PBEsol on HSE06 geometries predicts that P on Si's site next to a vacancy of Hf in HfSiO4 (I41/amd) (charge 0, spin 1/2, about C1 symmetry, nucleus: Hf with 8 O at 2.10 to 2.27 Å, 4.55 Å from the atom with the most spin) (remark: this charge is never the stable one; the isotropic part lacks core polarization) has an isotropic hyperfine coupling constant of ¹⁷⁷Hf of -1.66 MHz and an axial part (A∥ − A_iso)/2 of the ¹⁷⁷Hf hyperfine tensor of -0.06 MHz.
ωB97M-V/C-PCM//B3LYP-D4 predicts that neutral aqueous hydrolysis of Si(OH)₃–OSi(OH)₃ (a cluster mimicking SiO₂) at the Si–O bond (6 further explicit waters, in pure water, associative path) (remark: this method missed its lab check; the change with temperature is unreliable) has a log10 of the Eyring rate constant per bond (s⁻¹) in pure water at 80 °C of -0.1 and a log10 of the Eyring rate constant per bond (s⁻¹) in pure water at 160 °C of 0.4.
HSE gives the Sc-H pair (Sc_Zr–Hᵢ) in m-ZrO₂ (charge +1, spin 1/2, about C1 symmetry, nucleus: O with 3 Zr at 2.06 to 2.15 Å, 2.74 Å from the atom with the most spin) (remark: a lower, rearranged state exists) a p-projected spin magnetization within the atom's PAW sphere of 0.034 electrons.
B3LYP-D4/C-PCM with no outer waters predicts that the aqueous [Bi(SO₄)₂(H₂O)₆]⁻ ion (distorted dodecahedral, singlet, ligand bound by 2 sulfuryl O; ligand, in any protonation state: sulfate) has a bond length r(O-H) at the H bearing the most positive charge of 0.971 Å, a zero-point energy of 473.2 kJ/mol and a CN(Bi) of 8.
transition-state theory on RPBE//r2SCAN+rVV10 gives the reaction F* + H* → HF(g) (recombinative desorption) at neighbouring atoms of two dimers in one row (Ge-F and Ge-H) on otherwise H-terminated Ge(001)-(2×1) (2.56 nm² cell) (remark: r2SCAN+rVV10 missed its lab check on barriers) a decadic logarithm of the kinetic constant for passing over the barrier, k in s⁻¹, at 300 °C of -1.0, a decadic logarithm of the kinetic constant for passing over the barrier, k in s⁻¹, at 400 °C of 1.1 and a decadic logarithm of the kinetic constant for passing over the barrier, k in s⁻¹, at 500 °C of 2.7.
binary-encounter-Bethe (BEB) theory on G0W0 levels//ωB97X-D3(BJ) predicts that gaseous AgCl(NH3) (name: amminechlorosilver) (remark: not checked against measurements) has a maximum total EI cross section of 13.4 Å² and an incident electron energy at maximum ionization cross section of 74 eV.
r²SCAN predicts that the Al-La pair (Al_Zr–La_Hf) in HfZrO₄ (Pc, monoclinic) (polar orthorhombic phase, Hf and Zr in alternate (001) planes, charge -2) (remark: such values missed their lab check, which had only other elements) has an initial-state ΔBE(Zr 3d) vs. defect-free crystal (single atom at r = 4.4 Å from defect center) of -0.49 eV.
PBEsol on HSE06 geometries gives a Sr-for-Al substitution (Sr_Al) in AlN (charge 0, spin 1/2, about Cs symmetry, nucleus: Al with 4 N at 1.87 to 1.90 Å, 3.19 Å from the atom with the most spin) (remark: the isotropic part lacks core polarization) an isotropic ²⁷Al HFCC of 0.57 MHz and a b(²⁷Al) = (A∥ − A_iso)/2 of 0.58 MHz.
HSE06 on r2SCAN geometries gives a Ga atom (bonded to 4 O; 3.11 Å from the defect) at interstitial H (charge +1; as a hydroxyl; nearest metals Ga at 2.3 Å, Ga at 2.4 Å, Zn at 2.5 Å, Zn at 2.9 Å and Ga at 3.1 Å) in amorphous In-Ga-Zn oxide (In:Ga:Zn = 1:3:2) (remark: such values missed their lab check; a learned potential made the glass; includes a lasting rearrangement of the glass) a C_Q (e²qQ/h) of ⁷¹Ga of 11.5 MHz.
binary-encounter-Bethe (BEB) theory on G0W0 levels//ωB97X-D3(BJ) gives gaseous GeCl3(acac) (name: (acetylacetonato)trichlorogermane) (remark: this method missed its lab check) a maximum total EI cross section of 28.3 Å².
rev-vdW-DF2 on r2SCAN+rVV10 geometries predicts that the reaction Si-O + HCl → Si-Cl + H-O of one molecule with one Si-O bond in densified form of amorphous SiO₂ (at one 1.63 Å bond picked as typical, with the attacked Si bonded to 4 O, and the leaving O to 2 Si at an angle of 124° to the bond) (remark: barely checked against measurements; the glass is a bond-switching model; probably about 0.2 eV too low, to judge by coupled cluster on molecules; the attacked bond doesn't fully break) has an E(TS) − E(free molecule) − E(empty glass) of 2.22 eV and a ΔE‡ relative to the molecule's lowest minimum beside the bond of 0.89 eV.
r2SCAN on PBEsol geometries predicts that randomly placed Mo atoms on Al sites in Al (Fm-3m) (2.9 per 100 lattice sites) has a Fermi-level DOS per atom of 0.38 states/(eV atom).
r2SCAN+rVV10 predicts that a surface O atom (bonded to H and 2 Hf; 0.2 Å above the adsorbate-free surface's top heavy atom) beside reacted HCOOH (split into CHO2 (on Hf) and H (on O)) on bare monoclinic HfO2(001) (coverage 0.95 per nm²) (remark: the surface is metastable, as it has a lower form; other products may be lower) has a bonded O–H distance of 0.96 Å, a shortest O–Hf bond length of 2.11 Å and a length of the longest oxygen–hafnium bond of 2.13 Å.
rev-vdW-DF2 predicts that the dissociation of adsorbed SiI₂CH₃ into adsorbed SiICH₃ and I on the Si/Ti-terminated Ti₅Si₃(0001) surface (remark: not checked against measurements; the program warned about an electronic state) has a ΔE of reaction with adsorbates at infinite separation of -1.24 eV.
transition-state theory on HSE06//r2SCAN+rVV10 with r2SCAN+rVV10's prefactor gives one Cr atom adsorbed on Si(111) with each topmost Si atom capped by a single F (remark: the same calculation in r2SCAN+rVV10 missed its lab check on barriers; the program warned about an electronic state; an idealized termination) a jump rate per path along the easiest diffusion direction at 25 °C of 5.1e+10 s⁻¹ and a jump rate per path along the easiest diffusion direction at 100 °C of 1.2e+11 s⁻¹.
r²SCAN predicts that Nb interstitial migration in MoSi₂ (I4/mmm, tetragonal) has a transition-state niobium magnetic moment of 0 μ_B, a transition-state relaxation volume of 32.1 Å3, a shortest Nb-Si interatomic distance at the saddle point of 2.28 Å and a shortest Nb-Mo interatomic distance at the saddle point of 2.51 Å.
r²SCAN gives the Ca-Y pair (Ca_Al–Y_Al) in alpha-Al₂O₃ (R3̄c, rhombohedral) (charge -1) (remark: such values missed their lab check, which had only other elements) an initial-state ΔBE(Al 2p) vs. defect-free crystal (single atom at r = 2.3 Å from defect center) of -0.58 eV, an initial-state ΔBE(Al 2p) vs. defect-free crystal (single atom at r = 2.5 Å from defect center) of -0.62 eV and an initial-state ΔBE(Al 2p) vs. defect-free crystal (single atom at r = 4.1 Å from defect center) of -0.55 eV.
r²SCAN predicts that an In atom (with a share of the trapped electrons; neighbours O at 2.13, 2.14, 2.15 and 2.45 Å; nearest metal Zn at 2.76 Å; 1.9 Å from the defect) at an O vacancy (charge 0; the missing O was bonded to 1 In and 2 Zn; nearest metals Zn at 1.4 Å, Zn at 1.7 Å, In at 1.9 Å, Zn at 3.4 Å and Zn at 3.5 Å) in amorphous oxide of In and Zn in the atomic ratio 1:1 (remark: not checked against measurements; a learned potential made the glass; with the core hole its sign may differ) has an initial-state contribution to the In 1s binding energy shift from the average over In atoms in the defect-free film of 0.55 eV and an initial-state In 1s core-level binding energy shift relative to the same atom in the defect-free structure of 0.57 eV.
r2SCAN+rVV10 predicts that the reaction Ta-O + H2S → Ta-SH + H-O of one molecule with one Ta-O bond in non-crystalline Ta₂O₅ (at one 1.84 Å bond picked for a low transition state, with the attacked Ta bonded to 6 O, and the leaving O to 2 Ta at an angle of 141° to the bond) (remark: a learned potential made the glass; other bonds change too) has a zero-point energy correction to the pre-reaction complex energy (relative to the free gas and the empty glass) of 0.12 eV.
r2SCAN+rVV10 gives the reaction Al-O + H2 → Al-H + H-O of one molecule with one Al-O bond in amorphous Al3O3N (at one 1.78 Å bond picked for a low product, with the attacked Al bonded to 4 O and 1 N, and the leaving O to 3 Al at angles of 131° and 134° to the bond) (remark: not checked against measurements; a learned potential made the glass; the search is unsure in glasses with a metal) a pre-reactive complex energy relative to the separated reactants (free molecule and empty glass) of 0.71 eV.
G0W0@ωB97X-D3(BJ)//ωB97X-D3(BJ) predicts that gaseous RuF(OH) (name: fluoro(hydroxo)ruthenium) (remark: not checked against measurements) has a BE of occupied level 13 (levels counted from the highest, degeneracies grouped) of 15.1 eV, a BE of occupied level 14 (levels counted from the highest, degeneracies grouped) of 16.8 eV, a BE of occupied level 15 (levels counted from the highest, degeneracies grouped) of 17.5 eV, a BE of occupied level 16 (levels counted from the highest, degeneracies grouped) of 30.0 eV, a BE of occupied level 17 (levels counted from the highest, degeneracies grouped) of 30.6 eV and a BE of occupied level 18 (levels counted from the highest, degeneracies grouped) of 34.6 eV.
ωB97M-V/SMD//B3LYP-D4 gives Ge–Si bond cleavage in Ge(SiH₃)(OH)₂-SiH₃ (a cluster model of SiGe) by HF in aqueous solution (no further explicit waters, etchant at 1 mol/L, direct path with no adduct) (remark: this method missed its lab check; ωB97M-V's barriers for Ge and SiGe are far above those from measured etch rates) an electronic part (gas phase) of the Gibbs activation barrier at 25 °C of 180.5 kJ/mol, an implicit-solvent correction to the activation free energy at 25 °C of 6.1 kJ/mol, a zero-point vibrational energy (ZPVE) contribution to the Gibbs energy of activation at 25 °C of -12.4 kJ/mol, a thermal enthalpy component of the free energy barrier at 25 °C of -1.4 kJ/mol and a −TΔS‡ at 25 °C of 4.5 kJ/mol.
r²SCAN gives a CuInP₂S₆-type monolayer of CuAlP₂Se₆ (uniform polarization reversal at fixed lattice) (remark: not checked against measurements) a ferroelectric switching barrier of 102.32 meV per 10-atom cell.
r2SCAN+rVV10 predicts that aluminum-doped Hf₀.₅Zr₀.₅O₂ in the polar Pca2_1 phase, Al on 12.5% of cation sites with compensating V_O on 3.12% of O sites (clamped to the polar phase's (001) plane at 0% biaxial strain, in its own lowest orientation, one quasi-random Hf14Zr14Al4O62 cell) (remark: not checked against measurements; the best-oriented polar phase is strongly distorted) has a shortest cell edge in the pseudocubic setting of 4.997 Å, an intermediate edge length of the pseudocubic cell of 5.032 Å and a max(apc, bpc, cpc) of 5.228 Å.